dissociation of adsorbed cyclo[C(C(CH)(CH3))CHCHC(CH2)CHCH] into cyclo[C(C(C)(CH3))CHCHC(CH2)CHCH]* and H* on Ru(0001) by harmonic transition-state theory on RPBE//rev-vdW-DF2 → log10 of the forward rate constant in s⁻¹ at 200 °C 11.3, log10 of the forward rate constant in s⁻¹ at 300 °C 11.6, log10 of the forward rate constant in s⁻¹ at 400 °C 11.9, base-10 logarithm of the per-site reverse rate constant in s⁻¹ at 300 °C and unit coverages 7.8
a-SiO2 with an OH site density of 4.1 sites/nm², full inhibitor layer of 2,2,6,6-tetramethyl-3,5-heptanedione (enol) (bound by Hthd + OH* → C11H19O2* + H2O), inhibitor coverage 1.4 nm⁻² (molecules), 1.45 nm² cell by r²SCAN+rVV10 (remark: one patch of a glass that a learned potential made; the full layer is unfavourable at 200 °C and 100 Pa; the slab has a lower form) → average length of the O–Si bonds anchoring the molecules to the surface 1.77 Å, mean charge of a molecule's largest adsorbed fragment from Bader analysis -0.81 e, change in the cell's dipole moment from the uninhibited surface (positive if its positive end points outward) 1.01 e Å
TiO2:Al (rutile, 2 Al_Ti + 1 V_O in 8 f.u.), lowest-energy configuration found, (110) film under +1% biaxial strain, space group Cm, ideal rutile axes with a ≤ b by r²SCAN+rVV10 (remark: this method missed its lab check; r2SCAN+rVV10 missed a lab check of how strain shifts anatase's soft mode; undoped rutile TiO2 comes out much too soft) → frequency of the a-polarised soft phonon 245 cm-1, polar soft-mode frequency ω_SM along b 245 cm-1, frequency of the soft mode polarized along c 113 cm-1, fraction of the a-axis ionic permittivity due to the soft mode 0.13, relative contribution of the soft mode to the lattice dielectric constant along b 0.13, soft-mode fraction of the ionic dielectric tensor component ε_ion,cc 0.77
gas-phase dissociative electron attachment e⁻ + Ru(MeCp)(dmpd) → Ru(dmpd) + MeCp⁻, dmpd: 2,4-dimethylpentadienyl by ωB97M-V//ωB97X-D3(BJ) (remark: not checked against measurements) → reaction threshold energy from thermochemistry at 0 K 3.73 eV
β-silicon nitride, interstitial Ag atom (Ag_i) by DD-RSH-CAM (remark: a lower state may be missing; this method missed its lab check on levels) → zero-phonon energy for hole capture at a centre of charge 0 5.33 eV, d_FC (hole capture, initial charge state 0) 0.81 eV, average phonon energy ⟨ħω⟩ for hole trapping at a defect of charge 0 79 meV, lower bound to the Huang-Rhys S factor for hole capture at a centre in charge state 0 10.2, classical barrier for nonradiative hole capture in charge state 0 6.37 eV, free-to-bound emission peak (radiative hole capture, initial q = 0) 4.53 eV
[Ru(CH5N)(H2O)5]³⁺ in aqueous solution, octahedral, doublet, ligand bound by 1 amine N; ligand, in any protonation state: methylamine by ωB97M-V/SMD//B3LYP-D4 with 12 explicit outer waters → total charge on the outer waters from IAO population analysis 0.86 e
gaseous Ti(NH2)2, name: diamidotitanium by ωB97M-V//ωB97X-D3(BJ) (remark: not checked against measurements) → IE_v 6.45 eV, adiabatic IE 6.32 eV, vertical electron affinity (VEA) 0.34 eV, adiabatic electron affinity E_ea 0.42 eV, VDE (anion) 0.42 eV
the product complex of the gas-phase ligand exchange Ga(C2H5)3 + Si2H6 → GaH(C2H5)2 + CH3CH2SiH2SiH3, singlet by PW6B95-D3(BJ)//ωB97X-D3(BJ) (remark: not checked against measurements) → enthalpy minus the summed enthalpies of the isolated reactants, all at 298 K -38.6 kJ/mol
polar orthorhombic (Pca21) HfO2 with Zr on 25% of the cation sites, with the dopants filling adjacent cation planes in turn, normal to the polar phase's a axis, stress-free, Hf24Zr8O64 cell, uniform polarization reversal through the tetragonal structure by LDA (remark: the same calculation in r2SCAN+rVV10 missed its lab check; real films switch at far lower fields) → intrinsic coercive field from max. dE/dP along the path, forward switching 17.0 MV/cm, intrinsic switching field from the maximum slope of the energy path, backward 17.0 MV/cm
first transition state for hydrolysis of the Ge-Si bond of the SiGe cluster model GeH3-SiH3 in aqueous solution, 3 further explicit waters, in pure water, direct path with no adduct; at this point: Ge-O forms and Ge-Si breaks by ωB97M-V/SMD//B3LYP-D4 → Wiberg bond order (WBO) of the germanium–silicon bond to the leaving group 0.10, IAO partial charge of the central Ge 0.78 e, leaving Si atom charge (IAO) -0.28 e, bond order (Wiberg) of the nascent Ge–O bond 0.52
am-InGaZnO4, In atom (neighbours O at 2.03, 2.10, 2.15, 2.40 and 2.53 Å; H at 1.92 Å; nearest metal Zn at 3.00 Å; 1.92 Å from the defect) at interstitial H (charge -1; as H on metal; nearest metals In at 1.9 Å, In at 2.0 Å, Zn at 3.3 Å, Zn at 3.3 Å and Ga at 3.3 Å) by HSE06 ΔSCF on r²SCAN geometries (remark: not checked against measurements; a learned potential made the glass; usually not the lowest form at this charge; without the cell's charged background, about 0.2 eV higher per unit of positive charge) → ΔE_B(In 3d) with respect to the pristine-film In average -0.35 eV
initially bare monoclinic HfO2 (-111) surface at a HF coverage of 1.5 nm⁻², 1.31 nm² surface cell by r²SCAN+rVV10 → vacuum level offset between the modified and unmodified surfaces (modified minus unmodified), referenced to the bulk-like region of the slab -0.02 eV
gas-phase negative ion formation via e⁻ + RhOBr → RhO⁻ + Br by ωB97M-V//ωB97X-D3(BJ) (remark: not checked against measurements) → reaction threshold energy from thermochemistry at 0 K 1.44 eV
Ta substituting for Al at the Σ3 (112)[1-10] symmetric tilt grain boundary in CsCl-type RuAl, most stable site, one solute atom per 0.87 nm² by r2SCAN (remark: the host has moments that may be an artifact) → solute-to-nearest-Ru distance for the Ta solute 2.59 Å, solute-to-nearest-Al distance for the Ta solute 3.02 Å, Bader charge of the tantalum solute 1.38 e, volume of the Voronoi polyhedron around the Ta solute 14.2 Å^3
perovskite (BaTiO3)_8 containing 6 substitutional Sn at Ti positions, single SQS realization in space group P4mm, no external stress, a ≤ b ≤ c in the pseudocubic frame by PBEsol (remark: not checked against measurements) → unit cell parameter a 4.078 Å, cell length b 4.078 Å, lattice constant c 4.118 Å, V_cell/Z 68.47 Å^3, mean octahedron–anion–octahedron bond angle 178.2 °
the gas-phase dissociation NH2Cl → NHCl + H by CCSD(T)//ωB97X-D3(BJ) (remark: not checked against measurements) → BDE(0 K) 3.88 eV